First-principles data

Task: estimate the ωB97M-V//ωB97X-D3(BJ) result for Sn(O)H⁺(g) dissociating from its rearranged geometry to SnO⁺(g) and H(g) (remark: not checked against measurements).
Answer: dissociation energy at 0 K 5.62 eV

Q: What does LAK on r2SCAN geometries give for an O atom (bonded to 2 In and 2 Zn; 4.00 Å from the defect) at an O vacancy (charge 0; the missing O was bonded to 2 In and 1 Ga; nearest metals In at 1.7 Å, In at 1.8 Å, Ga at 2.2 Å, In at 3.6 Å and Zn at 3.8 Å) in amorphous multicomponent oxide with In, Ga and Zn cations in a mole ratio of 10:1:1 (remark: such values missed their lab check; a learned potential made the glass; it may ionize in a larger cell)?
A: The quadrupole coupling C_Q of ¹⁷O is 2.28 MHz.